Calculated properties

When gold hopping between interstitial positions in Mo₂N (I4₁/amd) is calculated with r2SCAN meta-GGA (remark: not checked against measurements; the host's order may not be its lowest; the perfect host can distort, which makes this less sure; a lower, rearranged form of the interstitial may be missing; the whole cell distorts, so it may depend on the cell's size), the in-plane migration barrier, (001) plane is 1.85 eV, the 3D migration barrier is 2.16 eV and the formation energy of the highest transition state for Au migration, referenced to bulk Au is 7.49 eV.
When diffusion of the interstitial H along the Σ13 (510)[001] symmetric tilt grain boundary in diamond-cubic Si (charge state of the defect: -1) is calculated with DD-PBE0 (remark: not checked against measurements; no finite-size charge correction), the migration barrier along [001] is 0.63 eV, the migration barrier along [1-50] is 0.63 eV and the lowest-direction migration energy relative to bulk is 0.21 eV.